1. TiSi<sub>2</sub> (Fddd, orthorhombic), freestanding [001]-oriented nanowire, 0.43 nm in diameter,, axes chosen so that a < b < c, 9-atom Ti<sub>3</sub>Si<sub>6</sub> repeat unit: PBEsol on rescaled r2SCAN geometries (remark: partly reconstructed from the ideal cut) highest atom-resolved magnetic moment 0.62 μB, min. on-site moment μ<sub>min</sub> (negative if antiparallel to μ<sub>max</sub>) -0.01 μB, summed site magnetic moments Σm_i per 9-atom cell 1.19 μB
2. surface step Ru(cyclo[CH<sub>2</sub>CHCHCHCHCH])* → Ru* + cyclo[CH<sub>2</sub>CHCHCHCHCH]* on O-precovered Ru(10-15) (11.8 O nm⁻²), supercell area of 1.35 nm²: RPBE//rev-vdW-DF2 (remark: this method puts whole depositions too far uphill; the layer rearranges into a higher form than its reference, and a lower one may exist; an adsorbed state may be short-lived; the search may have missed a lower arrangement of the layer) reaction energy for separately adsorbed reactants and products -0.11 eV